First-principles data

Compound  System  Functional  Remark  Result
amorphous In-Ga-Zn-O (In:Ga:Zn = 5:1:6)  Zn atom (bonded to 4 O; 3.49 Å from the defect) at an O vacancy holding one H (charge +1; as H on metal; the missing O was bonded to 3 In; nearest metals In at 2.1 Å, In at 2.3 Å, In at 2.6 Å, In at 2.9 Å and In at 3.3 Å)  LAK on r²SCAN geometries  such values missed their lab check; a learned potential made the glass  ⁶⁷Zn NQCC (C_Q) -12.4 MHz
InGaZnO<sub>4</sub> (amorphous)  Zn atom (bonded to 4 O; 2.91 Å from the defect) at interstitial H (charge -1; as H on metal; nearest metals Ga at 1.7 Å, Zn at 1.8 Å, Ga at 2.9 Å, Zn at 2.9 Å and Ga at 3.2 Å)  r2SCAN  such values missed their lab check; a learned potential made the glass; usually not the lowest form at this charge  ⁶⁷Zn NQCC (C_Q) -23.2 MHz; η<sub>Q</sub> 0.20